DFT results

When the ligand transfer F* + GaCl3 → Cl* + GaFCl2, which hands Cl to a top Zr atom (originally bonded to 5 F and 3 O) on fluorinated (-111)-oriented slab of monoclinic ZrO2 with 18.0 × 10¹⁴ fluorine atoms per cm² (1.33 nm² supercell) is calculated with r²SCAN+rVV10 (remark: this method missed its lab check on barriers; a higher saddle may lie on the way; a lower path may exist; other bonds change too; the barrier may be largely the molecule's release from another site; the starting site has a lower form; the surface is metastable, as it has a lower form), the activation energy Ea, referenced to the adsorbed state is 0.69 eV, the ETS − E_separated reactants is -0.30 eV, the reverse activation barrier relative to the adsorbed products is 0.31 eV and the overall barrier including desorption (largest rise from any state to a later one) is 1.75 eV.

When SiBr2N(CH3)2 adsorbed on the Si-terminated (112) surface of tetragonal MoSi2 is calculated with rev-vdW-DF2, the nearest surface Si distance from adsorbate N is 1.95 Å, the nearest surface Mo distance from adsorbate Si is 2.49 Å, the shortest Si_ads–Si_surf distance is 2.64 Å, the C-N bond length of the adsorbed species is 1.49 Å, the N-Si bond length of the adsorbed species is 1.93 Å and the longest silicon-bromine bond length in the adsorbate is 2.34 Å.

When nitrogen incorporated in place of oxygen in the amorphous InGaZnO4 network (at an O site originally bonded to Ga at 1.93 Å, Zn at 1.95 Å, Ga at 1.97 Å) is calculated with r2SCAN (remark: a learned potential made the glass; not checked against measurements, and a related check on crystals missed; one site in one model), the O-vacancy filling reaction energy vs. ½N2 (q_empty = 0, q_filled = -1, EF at CBM, favorable below zero) is 0.75 eV and the O-vacancy filling reaction energy vs. ½N2 (q_empty = +2, q_filled = -1, EF at CBM, favorable below zero) is 2.22 eV.

We ran RPBE//r²SCAN+rVV10 on the reaction NH2(surface) + 1/2 Cl2(g) → Cl(surface) + 1/2 N2(g) + H2(g) on β-Si3N4(0001) with 6.0 NH2 and 6.0 NH per nm², after replacing 0.7 NH2 per nm² by Cl (1.50 nm² cell) (remark: not checked against measurements) and found that its average ΔE of reaction over the coverage range from zero to the present coverage is -0.59 eV.

We ran ωB97M-V//ωB97X-D3(BJ) on the gas-phase dissociative electron attachment e⁻ + iPrCpH → C8H11⁻ (SMILES C[C](C)C1=CC=CC1) + H (parent molecule: 1-isopropylcyclopentadiene) (remark: not checked against measurements) and found that its thermodynamic threshold (T = 0 K) is 2.83 eV.

We ran LAK on Nb7Ru6B8 [P6/m] (r2SCAN structure) and found that its a-axis ρ₀λ figure of merit in the constant-mean-free-path approximation is 41.9 ×10⁻¹⁶ Ω m², its resistivity–mean free path product for transport along c, constant-λ approximation is 12.7 ×10⁻¹⁶ Ω m² and its ρ0λ from the directionally averaged conductivity in the constant-mean-free-path approximation is 23.8 ×10⁻¹⁶ Ω m².

When SiF4 adsorbed on the Si-terminated (112) surface of tetragonal WSi2 is calculated with r²SCAN+rVV10//rev-vdW-DF2 (remark: the same calculation in rev-vdW-DF2 missed its lab check), the adsorption energy E_ads (negative = bound) is -0.26 eV and the E_f [HF(g)/SiH4(g)/H2(g) reference] is -5.80 eV.

We ran r²SCAN on PBEsol geometries on W on Ta's site at the 1/2⟨111⟩ screw dislocation in Ta [Im-3m] (Burgers vector 1/2⟨111⟩, line along ⟨111⟩, one defect per 8.5 Å of line) (remark: this method missed its lab check; only the best place tried, as it's hardly bound or is repelled) and found that its Eb to the dislocation, positive if attractive is -0.01 eV.